We ran r2SCAN on ordered Sc<sub>3</sub>AsTe<sub>0.5</sub>Se<sub>1.5</sub> (C2/m) and found that its average volume of scandium atoms by Bader partitioning is 11.6 Å3, its average volume of arsenic atoms by Bader partitioning is 30.5 Å3, its average volume of tellurium atoms by Bader partitioning is 35.0 Å3 and its average volume of selenium atoms by Bader partitioning is 30.2 Å3.
We ran r2SCAN+rVV10 on Sr3NbAs4 (Pnma) and found that its average volume of strontium atoms by Bader partitioning is 20.5 Å3, its average volume of niobium atoms by Bader partitioning is 17.9 Å3 and its average volume of arsenic atoms by Bader partitioning is 36.1 Å3.
We ran r2SCAN+U on MoP<sub>2</sub>O<sub>7</sub> (P2<sub>1</sub>/c) and found that its average volume of molybdenum atoms by Bader partitioning is 10.6 Å3, its average volume of phosphorus atoms by Bader partitioning is 2.8 Å3 and its average volume of oxygen atoms by Bader partitioning is 16.1 Å3.
When Mn7SiO12 (I41/acd) is calculated with r2SCAN+U, the average volume of manganese atoms by Bader partitioning is 8.5 Å3, the average volume of silicon atoms by Bader partitioning is 2.7 Å3 and the average volume of oxygen atoms by Bader partitioning is 12.4 Å3.
We ran r2SCAN+U on Mn<sub>2</sub>Fe<sub>3</sub>Sb(PO<sub>4</sub>)<sub>6</sub> (R3) and found that its average volume of manganese atoms by Bader partitioning is 11.7 Å3, its average volume of iron atoms by Bader partitioning is 7.5 Å3, its average volume of antimony atoms by Bader partitioning is 8.7 Å3, its average volume of phosphorus atoms by Bader partitioning is 2.8 Å3 and its average volume of oxygen atoms by Bader partitioning is 15.5 Å3.
When RbNaTlF<sub>3</sub> (P2<sub>1</sub>/m) is calculated with r2SCAN, the average volume of rubidium atoms by Bader partitioning is 24.6 Å3, the average volume of sodium atoms by Bader partitioning is 8.7 Å3, the average volume of thallium atoms by Bader partitioning is 33.9 Å3 and the average volume of fluorine atoms by Bader partitioning is 17.0 Å3.
We ran r2SCAN+rVV10 on NaTlCdCl<sub>4</sub> (P2<sub>1</sub>/m) and found that its average volume of sodium atoms by Bader partitioning is 9.9 Å3, its average volume of thallium atoms by Bader partitioning is 31.6 Å3, its average volume of cadmium atoms by Bader partitioning is 18.5 Å3 and its average volume of chlorine atoms by Bader partitioning is 33.4 Å3.
When Ni2VTeSe2 (P21/m) is calculated with r2SCAN+rVV10, the average volume of nickel atoms by Bader partitioning is 12.1 Å3, the average volume of vanadium atoms by Bader partitioning is 10.2 Å3, the average volume of tellurium atoms by Bader partitioning is 29.5 Å3 and the average volume of selenium atoms by Bader partitioning is 28.5 Å3.
When TiRh2Al8 (Immm) is calculated with r2SCAN, the average volume of titanium atoms by Bader partitioning is 12.3 Å3, the average volume of rhodium atoms by Bader partitioning is 31.9 Å3 and the average volume of aluminum atoms by Bader partitioning is 11.5 Å3.
We ran r2SCAN+rVV10 on TlHCl4 (C2/c) and found that its average volume of thallium atoms by Bader partitioning is 17.8 Å3, its average volume of hydrogen atoms by Bader partitioning is 2.7 Å3 and its average volume of chlorine atoms by Bader partitioning is 30.8 Å3.
When tin(II) metaphosphate (C222<sub>1</sub>) is calculated with r2SCAN, the average volume of tin atoms by Bader partitioning is 26.1 Å3, the average volume of phosphorus atoms by Bader partitioning is 2.9 Å3 and the average volume of oxygen atoms by Bader partitioning is 17.1 Å3.
We ran r2SCAN on LaMg<sub>9</sub>Pd<sub>3</sub> (C2/m) and found that its average volume of lanthanum atoms by Bader partitioning is 27.3 Å3, its average volume of magnesium atoms by Bader partitioning is 10.9 Å3 and its average volume of palladium atoms by Bader partitioning is 47.0 Å3.